Simulation summary

formula, case, method, remark, reaction energy for separately adsorbed reactants and products [eV]
reaction BOCH(CH2N(CH3)2)(CH3)* → dmap* + B* on Ni(111), dmap: 1-dimethylamino-2-propoxide, optB88-vdW//rev-vdW-DF2, not checked against measurements, 1.36